Computed values

Crystal  Space group  Functional  Result
TiTaGe  I4/mmm, #139  HSE06  elastic tensor component C33 349.2 GPa; elastic tensor component C44 51.99 GPa; Poisson's ratio (Voigt–Reuss–Hill average) 0.318; longitudinal acoustic velocity (polycrystalline average) 5.207 km/s; polycrystalline shear wave velocity 2.688 km/s; Debye temperature from elastic wave velocities 354.9 K
ZnNiTe  P4/nmm, #129  HSE06  elastic tensor component C33 164.5 GPa; elastic tensor component C44 32.50 GPa; Poisson's ratio (Voigt–Reuss–Hill average) 0.365; longitudinal acoustic velocity (polycrystalline average) 3.943 km/s; polycrystalline shear wave velocity 1.820 km/s; Debye temperature from elastic wave velocities 235.8 K
Pd₆InCd₂MgSi₂  R3m, #160  PBEsol  elastic tensor component C33 256.9 GPa; elastic tensor component C44 40.28 GPa; maximum zone-centre vibrational frequency of the computational cell 421.1 cm^-1; Poisson's ratio (Voigt–Reuss–Hill average) 0.353; longitudinal acoustic velocity (polycrystalline average) 4.757 km/s; polycrystalline shear wave velocity 2.265 km/s
Nb₃Te₂  I4/mmm, #139  rVV10  elastic tensor component C33 62.48 GPa; elastic tensor component C44 7.96 GPa; Poisson's ratio (Voigt–Reuss–Hill average) 0.305